LuCuSe2 (space group P2_1/c, monoclinic) by r²SCAN+rVV10 => heat of formation -1.3 eV per atom
Ra11VO13 (space group P4/mmm, tetragonal) by r²SCAN+U => heat of formation -2.6 eV per atom
LiTiPtGa (space group P4/nmm, tetragonal) by r2SCAN meta-GGA => heat of formation -0.6 eV per atom
Mo3Mn3C (space group Fd-3m, cubic) by r2SCAN meta-GGA => heat of formation 0.0 eV per atom